1. INT1 of Br2 oxidation of the Zn-Te bond in the ZnTe cluster model Zn(OH)(H2O)2-TeH in water, 3 further explicit waters, etchant at 1 mol/L, multistep oxidation; at this point: with the bond whole and no new group other than water on the metal: ωB97M-V/SMD//B3LYP-D4 Wiberg bond order (WBO) of the zinc–tellurium bond to the leaving group 0.29, charge of the central Zn in Knizia's intrinsic atomic orbital scheme 1.48 e, intrinsic atomic orbital (IAO) charge of the departing tellurium 0.26 e